Simulation summary

Calculations on monoclinic Cu2ZnSnTeSe3 (Cm) with HSEsol yield a net magnetization of 0.0 μB per atom. Calculations on P4Se5 (Pna21) with G0W0 with spin-orbit coupling yield a calculated E_gap of 3.1 eV. With r2SCAN+rVV10, we obtain for tetragonal AgCuI2 (I-42d) an atomic volume of 30 Å³ per atom. Calculations on rhombohedral sodium bismuth titanate (NaBiTi2O6) (R3) with r2SCAN yield a net magnetization of 0.0 μB per atom.